Simulation summary

crystal  space group  case  theory  Mn²⁺ emission energy (r2SCAN+U) [eV]
monoclinic LiMgZn$_2$GaO$_5$  C2  -  r2SCAN+U, scaled to measurement  2.45
trigonal MgBe$_2$(PO$_4$)$_2$  P$\bar{3}$c1  -  r2SCAN+U, scaled to measurement  2.26
monoclinic Cu$_2$Mg$_2$PH$_4$Cl$_7$  Pc  ion: Mn2+  r2SCAN+U, scaled to measurement  2.25
cubic strontium hafnium fluoride SrHfF$_6$  Fm$\bar{3}$m  -  r2SCAN+U, scaled to measurement  2.43
triclinic Zn$_5$OS$_4$  P1  -  r2SCAN+U, scaled to measurement  2.24
monoclinic Ba$_2$Ca(BO$_3$)$_2$  C2/m  -  r2SCAN+U, scaled to measurement  2.02
trigonal strontium calcium fluoride Sr$_2$CaF$_6$  P$\bar{3}$m1  -  r2SCAN+U, scaled to measurement  2.43
hexagonal lithium cadmium aluminum fluoride LiCdAlF$_6$  P6$_3$22  ion: Mn2+  r2SCAN+U, scaled to measurement  2.44
monoclinic CaPbMgTeO$_6$  P2$_1$  -  r2SCAN+U, scaled to measurement  1.99
cubic Zn$_3$Sb$_4$O$_6$F$_6$  I$\bar{4}$3m  -  r2SCAN+U, scaled to measurement  2.08
CdZnGeSiN4  I-4  -  r2SCAN+U, scaled to measurement  1.97
rhombohedral CsTlMgSnO$_4$  R3  -  r2SCAN+U, scaled to measurement  2.41
tetragonal magnesium tin sulfide Mg$_2$SnS$_4$  P4$_1$22  -  r2SCAN+U, scaled to measurement  2.12
BaZnAlF7  C2/c  ion: Mn2+  r2SCAN+U, scaled to measurement  2.28
Lu$_2$MgS$_4$ thiospinel  -  -  r2SCAN+U, scaled to measurement  2.48
tetragonal magnesium beryllium fluoride MgBeF$_4$  I4$_1$/a  -  r2SCAN+U, scaled to measurement  2.33
orthorhombic strontium zinc oxide SrZnO$_2$  Pnma  -  r2SCAN+U, scaled to measurement  2.21
orthorhombic calcium gallium oxide CaGa$_2$O$_4$  Pna2$_1$  -  r2SCAN+U, scaled to measurement  2.16
orthorhombic CaHfO$_3$  -  ion: Mn2+  r2SCAN+U, scaled to measurement  2.02
Mg2AuI5  C2/m  ion: Mn2+  r2SCAN+U, scaled to measurement  1.83
monoclinic Li$_{10}$Mg(PO$_4$)$_4$  Pm  -  r2SCAN+U, scaled to measurement  2.42
Mg3(BO3)2  Pnnm  ion: Mn2+  r2SCAN+U, scaled to measurement  1.80
spinel CdAl$_2$O$_4$  -  -  r2SCAN+U, scaled to measurement  2.46
Sr2CaWO6  P21/c  -  r2SCAN+U, scaled to measurement  1.83
double perovskite Ca$_3$TeO$_6$  -  -  r2SCAN+U, scaled to measurement  2.12
CaLa2HfO6  P21/c  -  r2SCAN+U, scaled to measurement  1.89
scheelite-type SrZnF$_4$  -  -  r2SCAN+U, scaled to measurement  2.16
tetragonal ordered PbCd$_{0.5}$Zn$_{0.5}$Br$_4$  I$\bar{4}$  -  r2SCAN+U, scaled to measurement  2.35
Li2Cu2Mg2PH4Cl9  P1  -  r2SCAN+U, scaled to measurement  1.94
RbMgBO3  P21/c  -  r2SCAN+U, scaled to measurement  1.66
monoclinic Cs$_2$MgSiS$_4$  P2/c  -  r2SCAN+U, scaled to measurement  1.70
monoclinic calcium tantalum oxide Ca$_4$Ta$_2$O$_9$  P2$_1$/c  -  r2SCAN+U, scaled to measurement  1.84